formula  case  method  remark  initial-state O 1s binding-energy shift (relative to its element's mean in the defect-free film) [eV]  initial-state O 1s binding-energy shift (relative to the same atom without the defect) [eV]
InGaZnO$_4$ in a low-density amorphous state at 4.75 g/cm³  O atom (bonded to 3 In and 1 Zn; 2.61 Å from the defect) at an O vacancy holding one H (charge +1; as H on metal; the missing O was bonded to 1 In, 2 Ga and 1 Zn; nearest metals Ga at 1.9 Å, Ga at 2.2 Å, In at 2.3 Å, Zn at 2.5 Å and Ga at 3.0 Å)  r2SCAN  not checked against measurements; a learned potential made the glass; without the cell's charged background, about 0.2 eV higher per unit of positive charge; with the core hole its sign may differ  0.41  0.32